Computed values

| formula | space group | functional | remark | ΔHf [eV per atom] |
|---|---|---|---|---|
| HfZr2Pd4Ge2Si2 | Immm | PBEsol | - | -0.89 |
| Al3PtRu2 | Cmmm, no. 65 | OFR2 | doubtful: it includes the strain energy of another functional's geometry | -0.87 |
| Mn2IrRu2PtAl2 | P-4m2 | HSE06 | - | -0.71 |
| Cs2SrClI3 | Immm | BEEF-vdW | - | -2.02 |
| Sn2CuNi8Ag | P3m1, no. 156 | mBEEF | doubtful: it includes the strain energy of another functional's geometry | 0.04 |
| Pt6MnIn5 | Immm, no. 71 | optB88-vdW | doubtful: it includes the strain energy of another functional's geometry | -0.32 |
| ordered CdSn0.5Ge0.5P2 | Ama2, no. 40 | r2SCAN | - | -0.07 |
| Sc2PSe | Pmmn, no. 59 | vdW-DF3-opt1 | doubtful: it includes the strain energy of another functional's geometry | -1.74 |